Simulation summary

Q: What does DFT (PBEsol) give for FeAsO4 (C2)?
A: The mass per unit volume is 2.948 g/cm³, the ⟨dNN⟩ is 1.733 angstrom, the unit-cell parameter a is 7.455 angstrom, the unit-cell edge length b is 7.876 angstrom, the unit-cell edge length c is 5.271 angstrom and the conventional unit cell angle β is 134.9 °.
Measurements on FeAsO4 (monoclinic, P21/c) find a density of 4.32 g/cm³ (single crystal, specific gravity).

Task: estimate the HSE06+D3 result for YOBr (No. 166).
Answer: mass per unit volume 4.853 g/cm³, ⟨dNN⟩ 2.478 angstrom, unit-cell parameter a 3.811 angstrom, unit-cell edge length c 30.16 angstrom and ⟨dNN⟩ (Br site, 3-fold coordination) 2.918 angstrom

Task: estimate the DFT (PBEsol) result for EuAuP (No. 119).
Answer: mass per unit volume 9.882 g/cm³, ⟨dNN⟩ 2.622 angstrom, unit-cell parameter a 4.154 angstrom, unit-cell edge length c 14.80 angstrom and ⟨dNN⟩ (Eu site, 12-fold coordination) 3.200 angstrom

Q: What does DFT (r2SCAN) give for zinc-blende SnTe?
A: The mass per unit volume is 4.440 g/cm³, the ⟨dNN⟩ is 3.104 angstrom, the unit-cell parameter a is 7.169 angstrom and the shortest distance between tin and a neighbouring atom is 3.104 angstrom.
In experiments on SnTe (Fm-3m), the density is 6.48 g/cm³.